Calculated properties

F-43m CdS(110) on P21/c As2S3(010), fit 2
functional: r2SCAN+rVV10 with HSE06 band edges
valence band lineup (CdS measured from As2S3): -0.205 eV
conduction band lineup (CdS measured from As2S3): -0.799 eV

LaSeF(10-10) (P63/mmc) on LiF(100) (Fm-3m)
functional: r2SCAN+rVV10 with HSE06 band edges
valence band lineup (LaSeF measured from LiF): 4.55 eV
conduction band lineup (LaSeF measured from LiF): -4.85 eV

NaCl(100) (Fm-3m) on CaZrO3(010) (Pnma)
functional: r2SCAN+rVV10 with HSE06 band edges
valence band lineup (NaCl measured from CaZrO3): -0.618 eV
conduction band lineup (NaCl measured from CaZrO3): 0.435 eV

Fm-3m LiF(100) on F-43m ZnS(100), fit 2
functional: r2SCAN+rVV10 with HSE06 band edges
valence band lineup (LiF measured from ZnS): -4.10 eV
conduction band lineup (LiF measured from ZnS): 4.35 eV

LiF(100) (Fm-3m) on Li3TaO4(001) (C2/c)
functional: r2SCAN+rVV10 with HSE06 band edges
valence band lineup (LiF measured from Li3TaO4): -2.30 eV
conduction band lineup (LiF measured from Li3TaO4): 3.39 eV

CaSe(100) (Fm-3m) on SrZrO3(100) (Pm-3m), fit 2
functional: r2SCAN+rVV10 with HSE06 band edges
valence band lineup (CaSe measured from SrZrO3): 1.67 eV
conduction band lineup (CaSe measured from SrZrO3): -0.336 eV

SrCaSi(001) (Pnma) on BaNb2O6(010) (C2221)
functional: r2SCAN+rVV10 with HSE06 band edges
valence band lineup (SrCaSi measured from BaNb2O6): 3.84 eV
conduction band lineup (SrCaSi measured from BaNb2O6): 0.339 eV

MgCl2(0001) (P-3m1) on Al2TiO5(010) (Cmcm)
functional: r2SCAN+rVV10 with HSE06 band edges
valence band lineup (MgCl2 measured from Al2TiO5): -0.0587 eV
conduction band lineup (MgCl2 measured from Al2TiO5): 2.22 eV